First-principles data

Compound & Space group & Theory & Remark & Mixing enthalpy with respect to P4/nmm SnO and P4/nmm GeO [meV per atom] \\
\hline
Sn3GeO4 & I4mm & rVV10 & doubtful: the cell and its end members may not have kept one structure & 6.040 \\
ordered Sn₀.₂₅Ge₀.₇₅O & #107 & rVV10 & doubtful: the cell and its end members may not have kept one structure & 5.010 \\